First-principles data

r²SCAN run on Ti2VPd3Ge3 in Amm2 (remark: not the ground state; doubtful) finished: λ = 0.548, electron MFP at 300 K = 1.659 nm
r²SCAN run on LaNiGa in C2/m finished: λ = 0.778, electron MFP at 300 K = 2.862 nm
r²SCAN run on IrRh7 in Fm-3m finished: λ = 0.416, electron MFP at 300 K = 6.843 nm
r²SCAN run on Nb3W5 in Cmmm finished: λ = 0.209, electron MFP at 300 K = 21.49 nm
r²SCAN run on CaIrPd in Imma finished: λ = 0.309, electron MFP at 300 K = 9.716 nm
GGA-PBEsol run on MgPtAgIn in F-43m, fixed MgPtCuIn cell (remark: doubtful: two programs disagree under PBEsol) finished: λ = 0.314
r²SCAN run on MgAuPtAl in F-43m finished: λ = 0.636, electron MFP at 300 K = 12.05 nm
r²SCAN run on Zn2CuAl in Cmmm finished: λ = 0.385, electron MFP at 300 K = 14.49 nm
r²SCAN run on CaAuCu4 in F-43m finished: λ = 0.304, electron MFP at 300 K = 11.12 nm
GGA-PBEsol run on ZrIr2Zn in Fm-3m finished: λ = 0.051, electron MFP at 300 K = 53.64 nm
r²SCAN run on Sc4P3Se in Pm-3m finished: λ = 0.181, electron MFP at 300 K = 15.09 nm
r²SCAN run on TaTi2W3 in Amm2 finished: λ = 0.787, electron MFP at 300 K = 2.692 nm
GGA-PBEsol run on Ti2ZrC3 in Immm, on the lattice of Ti2VC3 finished: λ = 0.157, electron MFP at 300 K = 32.00 nm
GGA-PBEsol run on Sc2RuPd in Fm-3m finished: λ = 0.077, electron MFP at 300 K = 33.33 nm
r²SCAN run on Sc3S4 in I4/mmm, +1.6% biaxial strain in the (100) plane, other dimensions held finished: λ = 0.280, electron MFP at 300 K = 8.017 nm
GGA-PBEsol run on VH in Cccm, fixed TaH cell finished: λ = 0.556, electron MFP at 300 K = 3.178 nm
GGA-PBEsol run on ordered Ti0.25Zr0.75 in Pm-3m finished: λ = 1.345, electron MFP at 300 K = 1.667 nm
r²SCAN run on NbMoGe2 in Imm2 finished: λ = 0.530, electron MFP at 300 K = 3.636 nm
r²SCAN run on Cu2Pt in Fd-3m finished: λ = 0.208, electron MFP at 300 K = 21.18 nm
r²SCAN run on Pt2CuZn in Pmm2 finished: λ = 0.186, electron MFP at 300 K = 18.84 nm
GGA-PBEsol run on WRu in P-1 (remark: doubtful: it relaxed to a cell whose proportions differ from the given one's by over 8%) finished: λ = 0.500, electron MFP at 300 K = 5.890 nm
GGA-PBEsol run on TiMo3 in Fm-3m finished: λ = 0.342, electron MFP at 300 K = 9.843 nm
GGA-PBEsol run on La2Rh in Pnnm finished: λ = 0.727, electron MFP at 300 K = 2.993 nm
r²SCAN run on HfZrMo2Si2 in Cm finished: λ = 0.246, electron MFP at 300 K = 6.215 nm